r²SCAN gives NbSi (Cmcm) an average interband dielectric loss factor ε″ over the 800–2500 nm band of 25.
r²SCAN gives GaZr$_{4}$C$_{2}$S (P$\bar{6}$m2, No. 187) an average interband dielectric loss factor ε″ over the 800–2500 nm band of 31.
r²SCAN gives Ti$_{3}$O (Cmmm, No. 65) an average interband dielectric loss factor ε″ over the 800–2500 nm band of 32.
r²SCAN predicts that ScTi2GaN (P4/mmm) has an average interband dielectric loss factor ε″ over the 800–2500 nm band of 20.
r²SCAN predicts that OsMo$_{2}$B$_{2}$ (Pnnm, No. 58) has an average interband dielectric loss factor ε″ over the 800–2500 nm band of 62.
r²SCAN predicts that AuPd$_{4}$Ti$_{4}$ (I4/mmm, No. 139) has an average interband dielectric loss factor ε″ over the 800–2500 nm band of 39.
r²SCAN predicts that Cu4Au2Zn (I4/mmm) has an average interband dielectric loss factor ε″ over the 800–2500 nm band of 58.
r²SCAN gives Hf$_{2}$CAs (R3m, No. 160) an average interband dielectric loss factor ε″ over the 800–2500 nm band of 8.2.
r²SCAN predicts that Y5Ge3O (P63/mcm) has an average interband dielectric loss factor ε″ over the 800–2500 nm band of 18.
r²SCAN predicts that EuZnGe (P63/mmc) has an average interband dielectric loss factor ε″ over the 800–2500 nm band of 13.
r²SCAN predicts that HfGeTe (P4/nmm) has an average interband dielectric loss factor ε″ over the 800–2500 nm band of 7.6.
r²SCAN predicts that AlPd$_{8}$Ta$_{2}$ (Immm, No. 71) has an average interband dielectric loss factor ε″ over the 800–2500 nm band of 27.
r²SCAN gives SnIrHf (P$\bar{6}$2m, No. 189) an average interband dielectric loss factor ε″ over the 800–2500 nm band of 11.
r²SCAN predicts that Al$_{3}$RuSc$_{4}$ (P4/mmm, No. 123) has an average interband dielectric loss factor ε″ over the 800–2500 nm band of 20.
r²SCAN gives YSc3Al8 (P3m1) an average interband dielectric loss factor ε″ over the 800–2500 nm band of 36.
r²SCAN predicts that AgCuSn2S4 (Fmm2) has an average interband dielectric loss factor ε″ over the 800–2500 nm band of 4.5.
r²SCAN gives Pd$_{4}$TaTi (P4/mmm, No. 123) an average interband dielectric loss factor ε″ over the 800–2500 nm band of 18.
r²SCAN gives Al$_{7}$Au$_{3}$Ho (R$\bar{3}$c, No. 167) an average interband dielectric loss factor ε″ over the 800–2500 nm band of 25.
r²SCAN gives ZnPdIrZr (I$\bar{4}$m2, No. 119) an average interband dielectric loss factor ε″ over the 800–2500 nm band of 26.
r²SCAN predicts that AlRu$_{4}$Zr$_{2}$Sc (R$\bar{3}$m, No. 166) has an average interband dielectric loss factor ε″ over the 800–2500 nm band of 36.
r²SCAN gives Cu$_{4}$Tm$_{3}$Ge$_{4}$ (Immm, No. 71) an average interband dielectric loss factor ε″ over the 800–2500 nm band of 18.
r²SCAN gives PtLaGe$_{2}$ (Immm, No. 71) an average interband dielectric loss factor ε″ over the 800–2500 nm band of 24.
r²SCAN gives ScCmO$_{4}$ (P4/mmm, No. 123) an average interband dielectric loss factor ε″ over the 800–2500 nm band of 7.5.
r²SCAN+rVV10 gives tetradymite-type Hf2PTe2 (R-3m) an average interband dielectric loss factor ε″ over the 800–2500 nm band of 9.1.
r²SCAN predicts that SnZnAg$_{5}$ (P4/mmm, No. 123) has an average interband dielectric loss factor ε″ over the 800–2500 nm band of 27.
r²SCAN predicts that CdY$_{2}$Ge$_{2}$ (P4/mbm, No. 127) has an average interband dielectric loss factor ε″ over the 800–2500 nm band of 20.
r²SCAN gives AlTmGe (Cmcm, No. 63) an average interband dielectric loss factor ε″ over the 800–2500 nm band of 24.
r²SCAN gives YRh6As4 (P-6m2) an average interband dielectric loss factor ε″ over the 800–2500 nm band of 24.
r²SCAN predicts that Pt$_{3}$Rh$_{2}$Ta$_{3}$ (Immm, No. 71) has an average interband dielectric loss factor ε″ over the 800–2500 nm band of 44.
r²SCAN gives AuCuSc$_{2}$C (P4/mmm, No. 123) an average interband dielectric loss factor ε″ over the 800–2500 nm band of 14.
r²SCAN predicts that ZrSc (C2/m, No. 12) has an average interband dielectric loss factor ε″ over the 800–2500 nm band of 35.
r²SCAN+rVV10 predicts that Sr2GaSnBi (Pmmn) has an average interband dielectric loss factor ε″ over the 800–2500 nm band of 14.